Computed values

clean Co(0001) surface versus an a-SiO2 surface with 4.1 OH groups per nm², initial uptake of tetrakis(dimethylamido)zirconium with no inhibitor, partial pressure of the precursor: 10 Pa; transition-state theory on r²SCAN+rVV10 (no better than guessing on published processes) (remark: this method missed its lab check on sticking probabilities; first steps on ideal surfaces, not a film's selectivity; one patch of a glass that a learned potential made; the slab has a lower form; this approach missed its lab check on selectivity; uptake on Co(0001) may be too high; uptake on SiO2 may be too high); log10 of the ratio of the uptake rate on Co(0001) to that on SiO2 at 150 °C: 0.0; log10 of the ratio of the uptake rate on Co(0001) to that on SiO2 at 250 °C: 0.0; log10 of the ratio of the uptake rate on Co(0001) to that on SiO2 at 350 °C: 0.0